DFT results

Within DFT-r2SCAN, HfTiRh [I4mm] is found to have a magnitude of C$_Q$(Ti) of 7.24 MHz, a highest Ti NQR frequency of 1.55 MHz, an EFG V$_{zz}$ (Rh) of -1.32 ×10²¹ V/m² and a quadrupole asymmetry parameter for rhodium of 0.00.
CuCmOTe [P4/nmm, tetragonal] was studied in DFT-r2SCAN, where its magnitude of C$_Q$(O) equals 0.040 MHz, its highest O NQR frequency equals 0.012 MHz, its EFG V$_{zz}$ (Te) equals 7.58 ×10²¹ V/m² and its quadrupole asymmetry parameter for tellurium equals 0.00.
Li$_3$MnV$_2$Se$_6$ [C2/m, monoclinic] was studied in DFT-r2SCAN, where its magnitude of C$_Q$(V) equals 4.06 MHz and its highest V NQR frequency equals 0.861 MHz.
Within DFT-r2SCAN, Ca$_2$Ir$_4$PtB$_4$ [Fmmm, orthorhombic] is found to have a magnitude of C$_Q$(B) of 0.829 MHz and a highest B NQR frequency of 0.427 MHz.
Within DFT-r2SCAN, LaMnNiC2 [I-4m2] is found to have a magnitude of C$_Q$(Mn) of 13.7 MHz, a highest Mn NQR frequency of 4.10 MHz, an EFG V$_{zz}$ (Ni) of 2.35 ×10²¹ V/m², a quadrupole asymmetry parameter for nickel of 0.00, a magnitude of C$_Q$(Ni) of 9.19 MHz and a highest Ni NQR frequency of 4.60 MHz.
Within DFT-r2SCAN, novgorodovaite (Ca$_2$(C$_2$O$_4$)Cl$_2$·2H$_2$O) is found to have a magnitude of C$_Q$(Cl) of 3.90 MHz and a highest Cl NQR frequency of 2.19 MHz.
C$_{11}$H$_8$BrHgI$_2$N$_3$O [C2/m, monoclinic] was studied in r2SCAN+rVV10, where its magnitude of C$_Q$(Br) equals 551 MHz and its highest Br NQR frequency equals 276 MHz.
MgCoCrS$_4$ [Imma, orthorhombic] was studied in DFT-r2SCAN, where its magnitude of C$_Q$(Co) equals 14.0 MHz, its highest Co NQR frequency equals 2.95 MHz, its EFG V$_{zz}$ (Cr) equals -1.62 ×10²¹ V/m², its quadrupole asymmetry parameter for chromium equals 0.95, its magnitude of C$_Q$(Cr) equals 5.87 MHz and its highest Cr NQR frequency equals 3.34 MHz.
K$_8$ZnTl$_{10}$ [P4/nnc, tetragonal] was studied in DFT-r2SCAN, where its magnitude of C$_Q$(Zn) equals 0.017 MHz and its highest Zn NQR frequency equals 0.005 MHz.
Within DFT-r2SCAN, CoGa$_2$S$_4$ [I$\bar{4}$, tetragonal] is found to have a magnitude of C$_Q$(S) of 16.4 MHz and a highest S NQR frequency of 8.66 MHz.
Within DFT-r2SCAN, ordered V$_3$In$_{0.5}$Ga$_{0.5}$ [Pm$\bar{3}$, cubic] is found to have a magnitude of C$_Q$(In) of 23.2 MHz, a highest In NQR frequency of 3.87 MHz, an EFG V$_{zz}$ (Ga) of 1.09 ×10²¹ V/m², a quadrupole asymmetry parameter for gallium of 0.00, a magnitude of C$_Q$(Ga) of 4.49 MHz and a highest Ga NQR frequency of 2.24 MHz.
Within DFT-r2SCAN, CaLaPd4Ga2 [P-6m2] is found to have a magnitude of C$_Q$(La) of 57.2 MHz, a highest La NQR frequency of 12.2 MHz, an EFG V$_{zz}$ (Ga) of 10.3 ×10²¹ V/m², a quadrupole asymmetry parameter for gallium of 0.00, a magnitude of C$_Q$(Ga) of 42.4 MHz and a highest Ga NQR frequency of 21.2 MHz.